According to B3LYP-D4/C-PCM, the first intermediate in the aqueous cleavage of the Si-F bond of Si(OH)3-F by water (2 further explicit waters, in pure water, associative path; at this point: adduct) has a r(Si–F_leaving) of 1.700 Å.
According to ωB97X-D3(BJ), the first-order saddle point along the gas-phase silylation pathway from ReF6 + Si2Cl6 to Re(SiCl3)F5 + SiCl3F (on the doublet potential energy surface) has a distance between the Si and F atoms of the bond being made of 1.71 Å and a Mayer bond order of the developing silicon–fluorine bond of 0.75.